Simulation summary

[DFT (r2SCAN)] Ti₂VRh₅ (Pbam, orthorhombic): real part of the dielectric constant at a wavelength of 633 nm = 10, imaginary part of the dielectric constant at a wavelength of 633 nm = 33
[DFT (r2SCAN)] ErPd₂Si (Pnma, orthorhombic): elastic modulus c44 = 47.4 GPa, elastic modulus c55 = 66.1 GPa, elastic modulus c66 = 57.0 GPa
[DFT (r2SCAN)] Mg₃PdAu₂ (P4/mmm, tetragonal): theoretical bandgap = 0.00 eV
[DFT (r2SCAN)] Hf4AlC2Te (P-6m2): DOS at the Fermi level (SOC included) = 0.16 per eV per atom